Simulation summary

Q: What does r2SCAN ΔSCF on r2SCAN+rVV10 geometries give for a Hf atom (bonded to 4 N, and to 2 F of the surface) of intact adsorbed Hf(NMe2)4 on AlN(10-10), with one F on each top Al and one H on each top N (coverage 1.08 per nm²) (remark: its lab check passed, but had no case like this; its calibration, in a metal, may not carry over; less sure for a transition metal in a compound)?
A: The Hf 4f7/2 binding energy (referenced to the vacuum level of the adsorbate-free surface, calibrated to one measured line) is 21.58 eV.

Task: estimate the r2SCAN ΔSCF result for La on Hf's site next to N on O's site in HfZrO4 (Pc) (polar orthorhombic phase, Hf and Zr in alternate (001) planes, charge 0, on the O site with 2 Hf at 2.12 to 2.24 Å and 2 Zr at 2.15 to 2.26 Å, atom: N with 1 O at 1.52 Å, 1 Hf at 2.14 Å, 2 Zr at 2.14 to 2.40 Å and 1 La at 2.50 Å, part of the defect) (remark: such values missed their lab check).
Answer: N 1s core-level shift with respect to N_O in the -1 charge state 3.01 eV, initial-state term of ΔEB(N 1s) (reference: N on the O site, defect charge -1) 2.72 eV and final-state contribution to the N 1s core-level shift relative to N on the O site in charge state -1 0.29 eV